B2GP-PLYP-D3(BJ)//ωB97X-D3(BJ) run on electron-impact ion-pair formation from gas-phase MoCl4(NH2) giving MoCl3(NH2)⁺ and Cl⁻ (remark: not checked against measurements) finished: 0 K thermochemical threshold energy = 6.95 eV
RPBE//r2SCAN+rVV10 run on clean Si(001)-(2×1) under +1.5% biaxial strain, reaction As (second layer) + Si (top layer) → As (top layer) + Si (second layer) (direct exchange between the top two layers; the two bonded atoms swap places directly, with no adatom or vacancy to help), surface supercell of 2.44 nm² (remark: not checked against measurements; a bare dimer is flat rather than buckled in some state; its electronic state is in doubt; on this stretched face a flat dimer may be lower) finished: activation energy = 1.17 eV, reverse activation barrier E_a(rev) = 1.84 eV
HSE06 on r2SCAN+rVV10 geometries run on (010)-oriented 180° domain boundary in polar orthorhombic ZrO2, space group Pca2_1, with the tetragonal pattern reversed and the polar layers shifted by half a cell (remark: not checked against measurements) finished: theoretical bandgap energy (of a single domain, on the supercell's k-mesh) = 5.5 eV, theoretical bandgap energy (with the walls, on the supercell's k-mesh) = 5.0 eV, valence band maximum relative to that of a single domain = 0.39 eV, ΔE_c relative to a single domain = -0.13 eV
ωB97M-V//ωB97X-D3(BJ) run on gaseous W(N2), name: (dinitrogen)tungsten (remark: not checked against measurements; a ground state's spin is unsure; spin-contaminated) finished: adiabatic electron affinity (EA_a) = 0.78 eV, VDE of the anion = 0.88 eV